Calculated properties

compound  symmetry  system  theory  result
monoclinic Ag3Pd3Sn2  Pm, #6  on the lattice of Ag3Cu3Sn2  DFT-r2SCAN  electronic density of states near the Fermi level (within about 0.2 eV) 0.313 states/eV per atom
Hf2CN  P4/mmm  -0.8% biaxial strain in the (001) plane  DFT-PBE  electronic density of states near the Fermi level (within about 0.2 eV) 0.221 states/eV per atom; average Fermi velocity 8.964 10⁵ m/s; elastic strain energy 3.187 meV per atom; average in-plane stress (tensile positive) -5.202 GPa